crystal  space group  method  remark  magnetic moment [μB/atom]
Ca$_2$Ag$_3$In$_5$  Cmc2$_1$, orthorhombic  r²SCAN  -  0.00
TlScO$_2$  Pmmn, orthorhombic  rev-vdW-DF2  -  0.00
AuSb$_4$Te$_7$  P$\bar{3}$m1, trigonal  r2SCAN+D4  -  0.00
MgRuSn$_2$  Cmcm, orthorhombic  r²SCAN  the magnetic order is undecided  0.05
Hf$_3$V$_2$Ge$_3$  P6$_3$/mcm, hexagonal  r2SCAN+rVV10  -  0.00
Cs$_7$Fe$_4$F$_{15}$  P2$_1$/c, monoclinic  r2SCAN+U  -  0.00
HfSnO$_4$  I4$_1$/a, tetragonal  r2SCAN+rVV10  -  0.00
Zn$_{24}$Ga$_{24}$AsO$_{24}$N$_{23}$  Cm, monoclinic  r²SCAN  -  0.00
Mg$_4$Ti$_5$SnO$_{16}$  Cm, monoclinic  r2SCANh  -  0.00
RbGaSe$_3$  P2$_1$/c, monoclinic  r2SCAN+rVV10  -  0.00
CeCoSb$_2$  P4/nmm, tetragonal  r²SCAN  the magnetic order is undecided  0.10
Co$_2$Al$_2$Si  P$\bar{3}$m1, trigonal  r²SCAN  -  0.00